DFT results

Formula, Symmetry, Theory, Remark, ω_max(Γ) [cm⁻¹]
La2Te2S, Cmc21, r²SCAN+rVV10, without LO-TO splitting, 258